Simulation summary

r2SCAN gives wurtzite GaN co-doped with Zn (8.33% of cation sites) and Zr (8.33% of cation sites) ((0001) layer biaxially strained by +2%, one Ga40Zn4Zr4N48 quasirandom cell, no configurational averaging) (remark: not checked against measurements) a static permittivity perpendicular to c (at fixed strain) of 11.14 and a static permittivity along c (at fixed strain) of 13.85. LDA gives wurtzite ZnS with Mg on 33.3% of the cation sites (stress-free, one quasi-random Zn32Mg16S48 cell) (remark: not checked against measurements) a static permittivity perpendicular to c (at fixed strain) of 7.88, a static permittivity along c (at fixed strain) of 8.37, an optical permittivity perpendicular to c of 5.39 and an optical permittivity along c of 5.50.